Computed values

crystal  space group  method  remark  E_mix (ref. TiHf2NbO8 and TiZr2NbO8, both Pmmm) [meV atom⁻¹]
orthorhombic TiHfZrNbO8  Pmmm  revPBE  doubtful: it includes the strain energy of another functional's geometry  0.804